Simulation summary

Within LAK, interstitial O in a stack of monoclinic HfO2(010) between TiN(001) electrodes (4.1 Å from the electrode's outer plane at interface 1, in the monoclinic HfO2, 9.4×10¹³ per cm²) (remark: one site in one model; includes another atom's leaving its site; includes a wider rearrangement of the stack; only its sign was checked against measurements) is found to have a shift of the electron barrier (positive if the effective work function rises) of 0.74 eV.
Within r²SCAN, Cl_i in the Mo(110)-electrode/amorphous SiO₂/Mo(110)-electrode stack with 1.8 nm⁻² of excess O (1.9 angstrom from the electrode's outer atomic plane at interface no. 1, 8.9×10¹³ per square centimetre) (remark: one site in one model; only its sign was checked against measurements) is found to have a shift of the electron barrier (positive if the effective work function rises) of 0.03 eV.